Computed values

Within PET-MAD-S 1.6 (machine-learned potential), Ga2Zn3MgAu2Ca2 (C2, no. 5) (remark: doubtful: the cell and its end members may not have kept one structure) is found to have an enthalpy of mixing ΔH_mix from the I4mm end members CaAuZn2Ga and CaAuMg2Ga of 0.527 meV/atom.